{"compound": "orthorhombic nickel silicide NiSi", "space_group": "Pnma, No. 62", "system": "He_{i} diffusion, along the migration path, He displaces a host Si atom and occupies its site", "method": "PBEsol on rescaled r2SCAN geometries", "remark": "not checked against measurements", "diffusion barrier along [010] without ZPE correction [eV]": 1.05, "ZPE-corrected migration barrier in the [010] direction (ZPE from r2SCAN) [eV]": 0.99}
{"compound": "orthorhombic titanium silicide TiSi", "space_group": "Pnma, No. 62", "system": "B_{i} diffusion", "method": "r2SCAN+rVV10 on rescaled r2SCAN geometries", "remark": "not checked against measurements", "diffusion barrier along [010] without ZPE correction [eV]": 1.75, "ZPE-corrected migration barrier in the [010] direction (ZPE from r2SCAN) [eV]": 1.74}